First-principles data

crystal; system; functional; interatomic separation r(H-In) for the 2 In atoms closest to H [Å]; 3rd shortest H–In interatomic distance [Å]; separation between hydrogen and its 4th closest neighboring indium atom [Å]; dNN(H–P) [Å]; H–P distance (2nd to 5th nearest P atoms) [Å]; separation between hydrogen and its 6th closest neighboring phosphorus atom [Å]
InP; H interstitial, defect charge of -1; r2SCAN; 2.18; 2.52; 2.56; 2.99; 3.06; 3.14